When CHC* → C2* + H* on Ru(10-11) is calculated with RPBE//rev-vdW-DF2 (remark: not checked against measurements), the ΔE_rxn (species adsorbed separately) is 0.49 eV.